{"compound": "Fe1 Rh2 V1", "space_group": "I4/mmm", "method": "r²SCAN", "density of states at the Fermi energy [per eV per atom]": 0.82}
{"compound": "Ca2Ir4Ge3As", "space_group": "P-4m2", "method": "r²SCAN", "bulk modulus [GPa]": 149}